## Zn7S5SeTe (R3m, No. 160), +1% axial strain in the [0001] direction
PET-MAD-S 1.6 (machine-learned potential) results
volume per atom: 21.3 A^3/atom

## Ca4PtAg (C2/c, No. 15), under biaxial strain of +2.4% in the (001) plane
PET-OMat-S (machine-learned potential) results
volume per atom: 31.6 A^3/atom

## VCrFe (P4/nmm, No. 129)
TM results
remark: doubtful
volume per atom: 11.7 A^3/atom

## V4RhPt (F-43m, No. 216), under biaxial strain of +2.4% in the (001) plane
r2SCAN meta-GGA results
volume per atom: 13.6 A^3/atom

## Co3PtCu4 (P2/m), -1.6% biaxial strain in the (001) plane
EAM (force field) results
volume per atom: 11.6 A^3/atom

## infinite-layer LaNiO2
HISS results
volume per atom: 13.1 A^3/atom

## Ga2TeS (P4/mmm, No. 123)
DFT (PBEsol) results
volume per atom: 21.2 A^3/atom

## SiS (Cmc2_1, No. 36), +0.75% axial strain in the [100] direction
rVV10 results
volume per atom: 22.4 A^3/atom

## Cu2ZnGaTe4 (I-4), +1% uniaxial strain along [100]
SevenNet-l3i5 (machine-learned potential) results
volume per atom: 28.0 A^3/atom

## InGa2Te3 (C2/m)
r2SCAN+D3(BJ) results
volume per atom: 32.2 A^3/atom

## Rh5Sn3 (Cmmm, No. 65)
DFT (PBEsol) results
volume per atom: 15.7 A^3/atom

## Hf3Sn (Pm-3m, No. 221)
SCAN results
volume per atom: 21.0 A^3/atom

## VMnFeAl (F-43m, No. 216)
DFT (PBEsol) results
volume per atom: 11.5 A^3/atom

## Gd3ZrO (P-4m2, No. 115)
HSEsol results
volume per atom: 23.0 A^3/atom

## RbCN (R3m, No. 160)
r2SCAN meta-GGA results
volume per atom: 21.7 A^3/atom

## TaRuN (P4/nmm, No. 129)
DFT (PBEsol) results
volume per atom: 11.8 A^3/atom

## TiSi2O6 (C2, No. 5)
rigid-ion Morse (force field) results
volume per atom: 14.4 A^3/atom

## Co4CuAl3 (R-3m, No. 166)
r2SCAN meta-GGA results
volume per atom: 11.1 A^3/atom

## ZrTa4Mo (Amm2, No. 38), under biaxial strain of -1.5% in the (010) plane
r2SCAN meta-GGA results
volume per atom: 18.1 A^3/atom

## HfTiFe3As2 (R3m, No. 160)
DFT (PBEsol) results
volume per atom: 13.3 A^3/atom

## Tl2PbSe3 (C2/m, No. 12)
PET-OMAD-S (machine-learned potential) results
volume per atom: 27.0 A^3/atom

## D019 Ti3In, +0.5% axial strain in the [1-100] direction
r2SCAN meta-GGA results
volume per atom: 18.0 A^3/atom

## Rb2PdPtO4 (C2), Amm2 order
r2SCAN meta-GGA results
volume per atom: 21.5 A^3/atom

## NaLiZnTe2 (I-4m2, No. 119)
r2SCAN meta-GGA results
volume per atom: 26.7 A^3/atom